DFT results

At the SevenNet-0 (machine-learned potential) level, AuRh2Ge [Fm-3m] (remark: doubtful: the cell is unstable against strain in DFT) shows an elastic constant C11 of 201.2 GPa, an elastic constant C12 of 191.8 GPa and an elastic constant C44 of -111.9 GPa.
According to GGA-PBEsol, PtBr2 [Pa-3] (remark: doubtful: the cell is unstable against strain in DFT) has an elastic constant C11 of 70.29 GPa, an elastic constant C12 of 99.31 GPa and an elastic constant C44 of 9.31 GPa.
At the PET-OMat-S (machine-learned potential) level, CuCN2 [P63/mmc] (remark: doubtful: the cell is unstable against strain in DFT) shows an elastic constant C11 of 61.61 GPa, an elastic constant C12 of 134.0 GPa, an elastic constant C13 of 80.95 GPa, an elastic constant C33 of 336.8 GPa and an elastic constant C44 of 12.17 GPa.
According to GGA-PBEsol, Co4Pt4Ge [I4/mmm] has an elastic constant C11 of 335.4 GPa, an elastic constant C12 of 146.0 GPa, an elastic constant C13 of 194.9 GPa, an elastic constant C33 of 329.1 GPa, an elastic constant C44 of 136.2 GPa and a Poisson's ratio (Hill average) of 0.321.
According to MACE-MPA-0 (machine-learned potential), Ge2ZnS2Te [P-3m1] has an elastic constant C11 of 33.46 GPa, an elastic constant C12 of 111.9 GPa, an elastic constant C13 of 56.05 GPa, an elastic constant C33 of 103.6 GPa and an elastic constant C44 of 30.78 GPa.
At the MACE-MPA-0+D3(BJ) (machine-learned potential) level, AsCl5 [P63/mmc] shows an elastic constant C11 of 7.58 GPa, an elastic constant C12 of 6.90 GPa, an elastic constant C13 of 7.03 GPa, an elastic constant C33 of 41.14 GPa and an elastic constant C44 of -0.98 GPa.
At the SevenNet-0 (machine-learned potential) level, TlCsSe [P4/nmm] (remark: doubtful: it relaxed to a cell whose proportions differ from the given one's by over 8%) shows an elastic constant C11 of 18.40 GPa, an elastic constant C12 of 19.29 GPa, an elastic constant C13 of 13.98 GPa, an elastic constant C33 of 25.14 GPa and an elastic constant C44 of 1.49 GPa.
According to GGA-PBEsol, ordered Ba0.25Ca0.75O [Pm-3m] (constrained to the SrCa3O4 lattice) (remark: doubtful: two programs disagree under PBEsol) has an elastic constant C11 of 291.2 GPa, a Poisson's ratio (Hill average) of 0.296 and a longitudinal speed of sound in a polycrystal of 7.235 km/s.
At the HSE06 level, ordered W0.125Mo0.875 [Fm-3m] (remark: doubtful: the cell is unstable against strain in DFT) shows an elastic constant C11 of 19.38 GPa, an elastic constant C12 of 398.5 GPa and an elastic constant C44 of -122.0 GPa.
According to PET-OMat-S+D3(BJ) (machine-learned potential), TeF6 [Im-3m] (at 6 GPa) has an elastic constant C11 of 151.3 GPa, an elastic constant C12 of 13.42 GPa and an elastic constant C44 of -6.34 GPa.
At the PET-OMat-S (machine-learned potential) level, MnCN2 [P63/mmc] (on the lattice of CoCN2) shows an elastic constant C11 of 106.2 GPa, an elastic constant C12 of -62.52 GPa, an elastic constant C13 of 60.42 GPa, an elastic constant C33 of 308.6 GPa and an elastic constant C44 of -7.51 GPa.
According to PET-MAD-S 1.6 (machine-learned potential), NaKFrAs [P-3m1] (remark: doubtful: it relaxed to a cell whose proportions differ from the given one's by over 8%) has an elastic constant C11 of 30.17 GPa, an elastic constant C12 of 6.63 GPa, an elastic constant C13 of 2.16 GPa, an elastic constant C33 of 11.09 GPa and an elastic constant C44 of 0.22 GPa.